First-principles data

r2SCAN on r2SCAN+rVV10 geometries run on clean Ru(0001), S atom (bonded to 3 O and C) of intact adsorbed MeSO3H, adsorbed at a surface density of 0.99 × 10¹⁴ per cm² (remark: at best metastable, as a reacted form is lower) finished: ground-state QTAIM charge of S = 3.12 e, final-state partial charge on S from Bader analysis, including the charge of the core hole = 2.18 e, increase in the adsorbate's Bader electron population with the core hole (an overestimate of the charge transfer) = 0.56
r2SCAN+rVV10 run on clean Mo(110), trimethylgallium adsorbed, supercell area of 1.12 nm² (remark: a lower, reacted state exists) finished: E_ads of the molecule (negative = bound) = -1.99 eV